formula; space group; method; remark; energy of mixing ΔE_mix (reference states: GaAl4N5 and InAl4N5, both in space group I4/m) [meV per atom]
tetragonal Al8GaInN10; No. 83; r²SCAN+rVV10; doubtful: it includes the strain energy of another functional's geometry; 11.73